An I atom (in I3Ti; bonded to Ti; one of 3 alike) of reacted TiI4 (split into ClI3Ti (with Cl from the slab, with no bond to the surface) and I (on Si)) on Si(100)-(2×1), with one Cl on each dimer atom (coverage 0.85 per nm²) was studied in r²SCAN ΔSCF on r²SCAN+rVV10 geometries (remark: not checked against measurements; other products may be lower), where its initial-state part of the I 3d5/2 shift (relative to I bonded to Ti in gaseous titanium tetraiodide) equals 0.17 eV.